Computed values

We ran r²SCAN on Ga9Ho3Pd2 in Immm and found that its imaginary part of the interband dielectric function at 0.5 eV is 64, its imaginary part of the interband dielectric function at 0.75 eV is 42, its imaginary part of the interband dielectric function at 1 eV is 32, its imaginary part of the interband dielectric function at 1.25 eV is 33, its imaginary part of the interband dielectric function at 1.5 eV is 34 and its imaginary part of the interband dielectric function at 2 eV is 34.
When Al2Ca5Sn5 in C2/m is calculated with r²SCAN, the imaginary part of the interband dielectric function at 3 eV is 15 and the imaginary part of the interband dielectric function at 5 eV is 5.5.
When C2GaZr4 in Cmcm is calculated with r²SCAN, the imaginary part of the interband dielectric function at 0.5 eV is 36, the imaginary part of the interband dielectric function at 0.75 eV is 33, the imaginary part of the interband dielectric function at 1 eV is 23, the imaginary part of the interband dielectric function at 1.25 eV is 17, the imaginary part of the interband dielectric function at 1.5 eV is 14 and the imaginary part of the interband dielectric function at 2 eV is 13.
We ran r²SCAN on Sr2Au4InSi3 in P-4m2 and found that its imaginary part of the interband dielectric function at 0.5 eV is 55, its imaginary part of the interband dielectric function at 0.75 eV is 26, its imaginary part of the interband dielectric function at 1 eV is 17, its imaginary part of the interband dielectric function at 1.25 eV is 15, its imaginary part of the interband dielectric function at 1.5 eV is 14 and its imaginary part of the interband dielectric function at 2 eV is 16.